Simulation summary

amorphous In-Ga oxide (In:Ga = 1:5), O atom (bonded to 1 In and 3 Ga; 3.97 Å from the defect) at an O vacancy holding one H (charge -1; as H on metal; the missing O was bonded to 3 Ga; nearest metals Ga at 1.9 Å, Ga at 2.0 Å, Ga at 2.6 Å, Ga at 3.2 Å and Ga at 3.4 Å) by LAK on r2SCAN geometries (remark: such values missed their lab check; a learned potential made the glass; metals trap two of the electrons, and in HSE06 such forms are almost never as stable as charge +1) → quadrupole coupling C_Q of ¹⁷O 1.49 MHz
amorphous In-Ga-Zn-O (In:Ga:Zn = 1:3:2), O atom (bonded to 2 Ga and 1 Zn at 1.85 to 1.96 Å), sample 3, generated by quenching, no defect introduced by r2SCAN with semicore states (remark: such values missed their lab check; a learned potential made the glass) → quadrupole coupling C_Q of ¹⁷O 3.85 MHz
Ti-for-Ga substitution at the (10-10) 180° domain wall of wurtzite-structure GaN, IDB* (zigzag) domain wall, total defect charge q = +1, one per 99 Å² of wall area by PBEsol on r2SCAN+rVV10 geometries (remark: not checked against measurements; uncorrected for its images' field, which can attract the wall) → binding energy to the wall (positive if they attract) 0.140 eV, size of its energy difference between the two domains 0.000 eV
an O vacancy in amorphous InGaZnO4 (cooled at 3 K/ps), mean over sites by HISS (remark: a learned potential made the glass; not checked against measurements) → lowest single-hop barrier (charge +2, the vacancy moves) 0.75 eV
gas-phase reaction HfCpCl3 + SiH(NH2)3 → HfHCpCl2 + SiCl(NH2)3, second reactant: a molecular model of a hydride on nitride; surface modeled: silicon nitride by CCSD(T)//ωB97X-D3(BJ) (remark: not checked against measurements) → reaction enthalpy at 298 K 77.8 kJ/mol
rutile TiO2 with 2 Ti replaced by Al and 1 oxygen vacancy in a supercell of 8 formula units, lowest-energy arrangement identified, coherent (110) epitaxial film on RuO2, Cm, a ≤ b in the ideal rutile setting, single-domain constant-strain response at 0 K by DFT (LDA) (remark: the same calculation in r2SCAN+rVV10 missed its lab check; the cell is polar, so this may be a frozen ferroelectric's response; undoped rutile TiO2 comes out much too soft) → mean static permittivity 46.5, static permittivity normal to the film 33.0, static permittivity along a 33.1, static permittivity along b 33.1, static permittivity along c 73.5
Ca-deficient perovskite CaTiO3 with 1 Ca-site vacancy and 1 Ca-site Ti per 8 f.u., Pmm2 symmetry, lowest in energy of the configurations tested, relaxed at zero stress by DFT-PBEsol (remark: not checked against measurements) → lowest zone-center optical phonon (39-atom cell, no LO-TO splitting) 35 cm-1, highest zone-center optical phonon (39-atom cell, no LO-TO splitting) 827 cm-1
amorphous HfO2 with a surface OH density of 6.7 nm⁻², surface O atom (bonded to Hf, and to W of the adsorbate; 0.9 Å below the adsorbate-free surface's top heavy atom) beside intact adsorbed WF6, adsorbate coverage of 0.84 per nm² by r2SCAN+rVV10 (remark: one small patch, and a learned potential made the glass; partly dissociated, with a bond stretched by over 18%; a bond of the surface opens) → bond length O-Hf 2.26 Å, bond length O-W (to the adsorbate) 1.76 Å
MoP (space group P-6m2), Cu on Mo's site by DFT-r2SCAN (remark: not checked against measurements) → solution energy (against bulk Cu and bulk Mo) 2.44 eV
reaction Si2H6* → 2 SiH3* on Ni/Si-terminated NiSi(111) precovered with 2.6 Si per nm², 1.16 nm² surface supercell by optB88-vdW//rev-vdW-DF2 (remark: the same calculation in rev-vdW-DF2 missed its lab check on clean surfaces' barriers) → activation barrier from the adsorbed reactant 0.86 eV, reverse activation barrier from the separately adsorbed products 1.80 eV, energy of the transition state relative to the gas-phase reactant 0.38 eV
a-InZnO (In:Zn = 1:5), Zn atom (bonded to 4 O at 1.90 to 2.01 Å), sample 1, generated by quenching, no defect introduced by r2SCAN with semicore states (remark: such values missed their lab check; a learned potential made the glass) → quadrupole coupling C_Q of ⁶⁷Zn -13.6 MHz
initially adsorbate-free β-Si3N4(0001) surface in a rearranged configuration, with N atoms replaced at an areal density of 4.0 nm⁻², each by 3 F, surface unit cell of 1.50 nm² by RPBE//r2SCAN+rVV10 (remark: a rebuilt layer, which a real surface needn't reach) → shift of the vacuum level from the unmodified surface (against the potential deep in the slab) 1.07 eV